Computed values

α-cristobalite SiO2(101) with 4.9 single silanols per nm², O atom (in Cl2H2MoNO; bonded to Mo) of the adsorbed product of the step O-MoOCl3* + NH3 → O-MoOCl2(NH2)* + HCl (earlier: MoOCl4 binds at O-H and loses Cl as HCl), coverage 0.61 per nm² / PBEsol ΔSCF on r2SCAN+rVV10 geometries (remark: its lab check passed, but had no case like this; the product may have lower forms) / O 1s core-level binding energy (CLBE, from the surface's pre-adsorption vacuum level, aligned to one measured peak): 538.06 eV / O 1s CLS relative to the substrate component: 0.12 eV
clean C54-TiSi₂(001), O atom (bonded to Ru, and to Ti of the surface; one of 2 alike) of intact adsorbed RuO4, adsorbed at an areal density of 0.64/nm² / PBEsol ΔSCF on r2SCAN+rVV10 geometries (remark: its lab check passed, but had no case like this; the thin slab distorts; the surface is metastable, as it has a lower form; partly dissociated, with a bond stretched by over 18%; at best metastable, as a reacted form is lower; a bond of the surface opens) / binding energy E_b of the oxygen 1s level with respect to the Fermi energy after calibration to one experimental line: 529.51 eV
clean amorphous InGaZnO₄ surface, surface O atom (bonded to Ga, and to Si of the adsorbate; 0.2 Å below the adsorbate-free surface's top heavy atom) beside reacted SiCl4 (split into Cl3Si (on O and Zn) and Cl (on Ga)), adsorbed at an areal density of 0.86/nm² / HSE06 ΔSCF on r2SCAN+rVV10 geometries (remark: its lab check passed, but had no case like this; one small patch, and a learned potential made the glass; other products may be lower) / O 1s core-level binding energy (CLBE, from the surface's pre-adsorption vacuum level, aligned to one measured peak): 537.40 eV / O 1s CLS relative to the substrate component: 1.35 eV
monoclinic HfO2(001) between TaC(001) electrodes, mean line of the regular O atoms 3 to 5.5 Å from the metal in the monoclinic HfO2(001) in a stack / PBEsol ΔSCF on r2SCAN geometries (remark: one small model of the interface; the oxide's binding energies are probably too high) / binding energy of the oxygen 1s core level from the Fermi energy, calibrated using one experimental line: 531.56 eV
hydroxylated α-Al₂O₃(0001) termination with 15.3 μ-OH/nm², O atom (in C2F3O2; bonded to C, and to Al of the surface) of the adsorbed product of the step OH* + CF3COOH → O2CCF3* + H2O, adsorbed at an areal density of 0.73/nm² / r2SCAN ΔSCF on r2SCAN+rVV10 geometries (remark: its lab check passed, but had no case like this; the product may have lower forms) / O 1s core-level binding energy (CLBE, from the surface's pre-adsorption vacuum level, aligned to one measured peak): 536.78 eV / O 1s CLS relative to the substrate component: 2.54 eV / ΔBE_initial(O 1s) vs. substrate peak: 2.10 eV / O 1s final-state shift vs. the substrate line: 0.44 eV
gaseous trimethoxo(pentamethylcyclopentadienyl)titanium (Ti(C5Me5)(OMe)3), O atom (bonded to C and Ti; one of 3 alike), isolated molecule / RPBE ΔSCF on r2SCAN+rVV10 geometries / O 1s binding energy (referenced to the vacuum level, calibrated to one measured line): 536.09 eV / O 1s chemical shift referenced to the oxygen atom bonded to 2 H in the free H₂O molecule: -3.81 eV
Mo/a-Al₂O₃/Mo junction with (110)-oriented electrodes, mean line of the regular O atoms 3 to 5.5 Å from the metal in the amorphous Al2O3 in a stack / PBEsol ΔSCF on r2SCAN geometries (remark: one small model of the interface; the stack has a lower, rebuilt form; the oxide's binding energies are probably too high) / binding energy of the oxygen 1s core level from the Fermi energy, calibrated using one experimental line: 531.56 eV
pristine cobalt (0001) substrate, O atom (bonded to C, and to 2 Co of the surface) of intact adsorbed acetic acid, adsorbed at an areal density of 1.19/nm² / r2SCAN ΔSCF on r2SCAN+rVV10 geometries / binding energy E_b of the oxygen 1s level with respect to the Fermi energy after calibration to one experimental line: 532.66 eV
surface-hydroxylated m-ZrO₂(1̄11) (4.5 OH_br/nm²), O atom (in CH3O3S; bonded to S, and to Zr of the surface; one of 3 alike) of the adsorbed product of the step OH* + MeSO3H → O3SMe* + H2O, adsorbed at an areal density of 0.75/nm² / r2SCAN ΔSCF on r2SCAN+rVV10 geometries (remark: its lab check passed, but had no case like this; the product may have lower forms) / O 1s core-level binding energy (CLBE, from the surface's pre-adsorption vacuum level, aligned to one measured peak): 537.13 eV / O 1s CLS relative to the substrate component: 2.46 eV / ΔBE_initial(O 1s) vs. substrate peak: 1.24 eV / O 1s final-state shift vs. the substrate line: 1.22 eV
bare Si(100) in the p(2×2) buckled-dimer reconstruction, O atom (bonded to C, and to Si of the surface) of intact adsorbed CF3COOH, adsorbed at an areal density of 0.85/nm² / r2SCAN ΔSCF on r2SCAN+rVV10 geometries (remark: at best metastable, as a reacted form is lower) / O 1s core-level binding energy (CLBE, from the surface's pre-adsorption vacuum level, aligned to one measured peak): 536.57 eV
bare Ru(0001), O atom (bonded to 3 Ru of the surface) of the adsorbed product of the step RuO4 → RuO3* + O*, coverage 0.99 per nm² / RPBE ΔSCF on r2SCAN+rVV10 geometries (remark: its lab check passed, but had no case like this; the product may have lower forms) / binding energy E_b of the oxygen 1s level with respect to the Fermi energy after calibration to one experimental line: 530.39 eV
pristine rhodium (111) substrate, O atom (in CO; bonded to C) of reacted Co(CO)3(NO) (split into C2CoNO3 (on Rh) and CO (on Rh)), adsorbed at an areal density of 1.01/nm² / RPBE ΔSCF on r2SCAN+rVV10 geometries (remark: its lab check passed, but had no case like this; other products may be lower) / binding energy E_b of the oxygen 1s level with respect to the Fermi energy after calibration to one experimental line: 530.35 eV
monoclinic HfO2(001) between TiN(111) electrodes, O atom (bonded to 1 Hf at 2.06 Å and 3 Ti at 2.12 to 2.19 Å; 1.2 Å outside the electrode's outer plane) in a stack / LAK ΔSCF on r2SCAN geometries (remark: atoms' shifts narrowly missed their lab check; one small model of the interface; the oxide's binding energies are probably too high) / binding energy of the oxygen 1s core level from the Fermi energy, calibrated using one experimental line: 531.32 eV
hydroxylated wurtzite ZnO(0001), with 5.6 bridging OH per nm², surface O atom (bonded to H and Zn, and to Sn of the adsorbate; donating an H bond to O; 0.5 Å above the adsorbate-free surface's top heavy atom) beside the adsorbed product of the step O-H* + Sn(NMe2)4 → O-Sn(NMe2)3* + HNMe2, coverage 0.92 per nm² / PBEsol ΔSCF on r2SCAN+rVV10 geometries (remark: its lab check passed, but had no case like this; the slab has an unscreened polarization field; the slab's own field lowers the top's lines by roughly 0.2 eV against the substrate's; the product may have lower forms) / O 1s core-level binding energy (CLBE, from the surface's pre-adsorption vacuum level, aligned to one measured peak): 534.54 eV / O 1s CLS relative to the substrate component: 1.01 eV
Ti₃AlC(001)/m-HfO₂(001)/Ti₃AlC(001) stack, O atom (bonded to 3 Hf at 2.06 to 2.22 Å; 3.0 Å from the defect's centre; 3.2 Å into the monoclinic HfO2(001) from the electrode's outer plane) at interstitial O (2.1 Å into the monoclinic HfO2(001) from the electrode's outer plane) in a stack / PBEsol ΔSCF on r2SCAN geometries (remark: atoms' shifts narrowly missed their lab check; one small model of the interface; includes a wider rearrangement of the stack; the stack's own moments are left out; the oxide's binding energies are probably too high) / binding energy of the oxygen 1s core level from the Fermi energy, calibrated using one experimental line: 531.32 eV
Mo(110) slab with a p(2×1) array of O adatoms in threefold-coordinated hollows (½ monolayer), O atom (bonded to C, and to Mo of the surface) of intact adsorbed RuCpEt(CO)2, adsorbed at an areal density of 0.89/nm² / RPBE ΔSCF on r2SCAN+rVV10 geometries (remark: its lab check passed, but had no case like this) / binding energy E_b of the oxygen 1s level with respect to the Fermi energy after calibration to one experimental line: 531.42 eV
Ir(111) slab with a p(2×2) array of O adatoms in threefold fcc positions (¼ monolayer), surface O atom (bonded to Ir, and to C and Al of the adsorbate; 0.9 Å above the adsorbate-free surface's top heavy atom) beside reacted AlMe2(OiPr) (split into C4H10AlO (on Ir and O) and CH3 (on O)), adsorbed at an areal density of 0.98/nm² / PBEsol ΔSCF on r2SCAN+rVV10 geometries (remark: its lab check passed, but had no case like this; other products may be lower) / binding energy E_b of the oxygen 1s level with respect to the Fermi energy after calibration to one experimental line: 531.27 eV
hydroxyl-covered monoclinic HfO₂(1̄11) with OH densities of 2.3 nm⁻² (terminal) and 2.3 nm⁻² (bridging), surface O atom (bonded to 2 Hf, and to Al of the adsorbate; accepting an H bond from O; 0.6 Å below the adsorbate-free surface's top heavy atom) beside intact adsorbed AlEt3, adsorbed at an areal density of 0.76/nm² / PBEsol ΔSCF on r2SCAN+rVV10 geometries (remark: its lab check passed, but had no case like this; a bond of the surface opens) / O 1s core-level binding energy (CLBE, from the surface's pre-adsorption vacuum level, aligned to one measured peak): 535.43 eV / O 1s CLS relative to the substrate component: 0.08 eV
non-crystalline HfO₂ confined between the (001) faces of two TaN electrodes, O atom (bonded to 1 Ta at 2.03 Å and 2 Hf at 2.07 to 2.11 Å; 1.9 Å into the amorphous HfO2 from the electrode's outer plane) in a stack / PBEsol ΔSCF on r2SCAN geometries (remark: atoms' shifts narrowly missed their lab check; one small model of the interface; the oxide's binding energies are probably too high) / binding energy of the oxygen 1s core level from the Fermi energy, calibrated using one experimental line: 531.17 eV
orthorhombic Hf0.5Zr0.5O2 between TiN(111) electrodes with 5.6 more O per nm², O atom (bonded to 2 Zr at 2.13 to 2.16 Å and 2 Hf at 2.17 to 2.22 Å; 2.9 Å from the defect's centre; 4.3 Å into the orthorhombic Hf0.5Zr0.5O2 from the electrode's outer plane that the polarization points towards) at C on O's site (1.4 Å outside the electrode's outer plane that the polarization points towards) in a stack / LAK ΔSCF on r2SCAN geometries (remark: atoms' shifts narrowly missed their lab check; one small model of the interface; the oxide has a head-to-head domain wall; the oxide's binding energies are probably too high) / binding energy of the oxygen 1s core level from the Fermi energy, calibrated using one experimental line: 531.59 eV
pristine aluminum (111) substrate, O atom (bonded to C, and to Al of the surface) of intact adsorbed acetic acid, adsorbed at an areal density of 0.91/nm² / RPBE ΔSCF on r2SCAN+rVV10 geometries (remark: its lab check passed, but had no case like this) / binding energy E_b of the oxygen 1s level with respect to the Fermi energy after calibration to one experimental line: 531.06 eV
gaseous tris(acetylacetonato)iridium (Ir(acac)3), O atom (bonded to C and Ir; one of 6 alike), isolated-molecule calculation / RPBE ΔSCF on r2SCAN+rVV10 geometries (remark: its lab check passed, but lacked some of these elements) / O 1s binding energy (referenced to the vacuum level, calibrated to one measured line): 536.87 eV / O 1s chemical shift referenced to the oxygen atom bonded to 2 H in the free H₂O molecule: -3.03 eV
amorphous HfO2 on monolayer WSe2, mean line of the regular O atoms inside the amorphous HfO2 in a stack / PBEsol ΔSCF on HSE06+D3(BJ) geometries (remark: one small model of the interface) / core-level O 1s binding energy (from the valence band maximum of monolayer WSe2, calibrated to one measured line): 530.18 eV
amorphous Si3N4 with 4.3 F and 4.3 NH per nm², O atom (in OH; bonded to H, and to Si of the surface; accepting an H bond from N) of reacted H2O (split into OH (on Si) and H (on N)), adsorbed at an areal density of 0.86/nm² / r2SCAN ΔSCF on r2SCAN+rVV10 geometries (remark: its lab check passed, but had no case like this; one small patch, and a learned potential made the glass; the surface is metastable, as it has a lower form; other products may be lower) / O 1s core-level binding energy (CLBE, from the surface's pre-adsorption vacuum level, aligned to one measured peak): 538.64 eV